First-principles data

Ru3Ti2Sb2 (space group R3m) by r2SCAN meta-GGA => Ti c-axis RMS displacement at 298 K 0.065 angstrom, √⟨u_⊥c²⟩ of Ti at 298 K 0.065 angstrom, Ru c-axis RMS displacement at 298 K 0.057 angstrom, √⟨u_⊥c²⟩ of Ru at 298 K 0.057 angstrom, Sb c-axis RMS displacement at 298 K 0.061 angstrom, √⟨u_⊥c²⟩ of Sb at 298 K 0.060 angstrom